Calculated properties

* Ni₃RhZr₈ intermetallic [P422, tetragonal]: HSE bulk modulus B 128 GPa
* LiScSTe [Cc, monoclinic]: r2SCAN0 theoretical band gap 3.35 eV
* Pb3Hg3SeTe5 [Pmm2]: PBE0 theoretical lowest direct band-gap energy E_dir 1.624 eV
* ZrAuAl [F-43m]: r²SCAN (remark: doubtful: two programs disagree under PBEsol) atomic volume 20.7 A^3/atom
* ordered Ge₀.₁₂₅Si₀.₈₇₅ [P-43m, cubic]: r²SCAN lattice constant a 5.465 Å, density ρ 2.740 g/cm^3, average nearest-neighbor distance ⟨d_NN⟩ 2.362 Å, distance from silicon to the closest atom in its first coordination shell 2.358 Å, longest Si bond length in the first coordination shell 2.390 Å
* BaPt₂Cu₃ intermetallic [P6/mmm, hexagonal]: LDA atomic volume 16.9 A^3/atom
* hafnium vanadium phosphide Hf₃VP₄ [P3m1, trigonal]: r2SCAN+rVV10 electronic density of states near the Fermi level (within about 0.2 eV) 0.449 states/eV per atom, spin polarization near E_F 39.00 %, largest single-site spin moment (m_max) 1.687 μ_B
* TiCoAgCu intermetallic [F-43m, cubic]: MACE-MPA-0 (machine-learned potential) E_f 0.08 eV per atom
* MgCd₂SeSTe [Cm, monoclinic]: OFR2 (remark: doubtful: it includes the strain energy of another functional's geometry) enthalpy of mixing ΔH_mix from the Imm2 end members MgCd₂S₂Te and MgCd₂Se₂Te 0.895 meV per atom
* lanthanum rhodium arsenide LaRhAs [I4₁md, tetragonal], (001)-plane biaxial strain: -0.75%: PET-OMat-S (machine-learned potential) wavenumber of the lowest-lying optical phonon at the Brillouin zone centre (negative if imaginary) 52.52 cm^-1
* Cd₄Hg₂S₄TeSe [P1, triclinic], (001)-plane biaxial strain: +3%: Stillinger-Weber (force field) strain energy 16.29 meV per atom, mean in-plane stress (negative in compression) 3.163 GPa
* Fr₆Te₂SeS [P3, trigonal]: r2SCAN+rVV10 atomic volume 48.3 A^3/atom
* LaOH [R-3m, rhombohedral], constrained to the AcOH lattice: r2SCAN+D3(BJ) wavenumber of the lowest-lying optical phonon at the Brillouin zone centre (negative if imaginary) 89.94 cm^-1, orientationally averaged electronic relative permittivity ε_r,∞ 4.236, n_avg (long-wavelength limit, mean over directions) 2.058, n_e − n_o -0.005
* K₂PbGeBr₆ [R3, rhombohedral], at 6 gigapascals: DD-RSH-CAM theoretical lowest direct band-gap energy E_dir 3.921 eV
* La₄SnSe₂S [I4/mmm, tetragonal]: GGA-PBEsol E_f -1.75 eV per atom
* ordered Sn₀.₅Ge₀.₅ [Pmna, orthorhombic], uniaxial [010] strain of +2%: GGA-PBEsol theoretical band gap 0.00 eV